ωB97M-V//r2SCAN+rVV10 run on amorphous HfO2 with 6.7 OH per nm², reaction O-H* + SiMe2(nOct)(NMe2) → O-SiMe2(nOct)* + HNMe2 (SiMe2(nOct)(NMe2) = (dimethylamino)dimethyl(octyl)silane), 2.39 nm² cell (remark: r2SCAN+rVV10 missed its lab check on barriers; a lower path may exist; one patch of a glass that a learned potential made) finished: energy of the transition state with respect to the separated reactants = -0.36 eV
transition-state theory on optB88-vdW//r2SCAN+rVV10 run on Cu(111) (clean surface), reaction HfCp(OMe)3 → Hf(C5H5)(OMe)2* + OMe* (HfCp(OMe)3 = (cyclopentadienyl)trimethoxohafnium) at a full inhibitor layer of acetic acid (bound by AcOH → C2H3O2* + ½ H2; 6.7 per nm²), 1.48 nm² periodic slab, gas held at 10 Pa (remark: not checked against measurements; an unconfirmed saddle; the inhibitors move aside, over an unknown barrier; with estimated vibrations) finished: log10 of the net turnover frequency in s⁻¹ at 150 °C, neglecting competing reactions = -22.7, log10 of the net turnover frequency in s⁻¹ at 250 °C, neglecting competing reactions = -19.1, log10 of the net turnover frequency in s⁻¹ at 350 °C, neglecting competing reactions = -17.0
transition-state theory on rev-vdW-DF2//r2SCAN+rVV10 run on a-SiO2 (4.1 OH/nm²), reaction O-H* + Ir(MeCp)(chd) → O-Ir(chd)* + MeCpH (Ir(MeCp)(chd) = (1,3-cyclohexadiene)(methylcyclopentadienyl)iridium) at a full inhibitor layer of (dimethylamino)trimethylsilane (bound by SiMe3(NMe2) + H* → SiC3H9* + C2H7N; 2.8 per nm²), less one molecule per cell,, 1.45 nm² periodic slab, gas held at 10 Pa (remark: not checked against measurements; one patch of a glass that a learned potential made; the slab has a lower form; with estimated vibrations) finished: log10 of the net turnover frequency in s⁻¹ at 150 °C, neglecting competing reactions = -16.4, log10 of the net turnover frequency in s⁻¹ at 250 °C, neglecting competing reactions = -13.5, log10 of the net turnover frequency in s⁻¹ at 350 °C, neglecting competing reactions = -11.4
transition-state theory on optB88-vdW//r2SCAN+rVV10 run on W(110) (clean surface), reaction [C4H9S]* + WF6 → F* + [C4H9S]WF5* at a full inhibitor layer of butanethiol (bound by BuSH → C4H9S* + ½ H2; 6.1 per nm²), less one molecule per cell,, 1.48 nm² periodic slab, gas held at 10 Pa (remark: not checked against measurements; from a constrained structure, not a true saddle; the product can fall back, so it assumes a further step that takes 1 s; the reference layer relaxed to a lower form; with estimated vibrations) finished: log10 of the net turnover frequency in s⁻¹ at 250 °C, neglecting competing reactions = -2.8, log10 of the net turnover frequency in s⁻¹ at 400 °C, neglecting competing reactions = -3.0, log10 of the net turnover frequency in s⁻¹ at 550 °C, neglecting competing reactions = -4.7
transition-state theory on r2SCAN+rVV10 run on O-terminated TiN(111) with 1 ML O on the sites of the next N layer and H on 1/3 of the O atoms, tetrakis(dimethylamido)hafnium adsorbed on a full inhibitor layer of 3-hexyne (bound by hexyne + H* → C6H11*; 3.1 per nm²), less one molecule per cell,, 1.62 nm² periodic slab, gas held at 10 Pa (remark: not checked against measurements; with estimated vibrations) finished: log10 θ_mol,eq (fractional, non-reactive) at 250 °C = -10.2
r2SCAN+rVV10 run on Ru(10-10) (clean surface), reaction Hf(NMe2)4 → C8H23HfN4* + H* (by C-H scission; Hf(NMe2)4 = tetrakis(dimethylamido)hafnium), slab cell with a surface area of 0.92 nm² (remark: not checked against measurements; its electronic state is in doubt; r2SCAN+rVV10's magnetism here may be an artefact) finished: reaction energy to the adsorbed products, relative to the separated reactants = -5.08 eV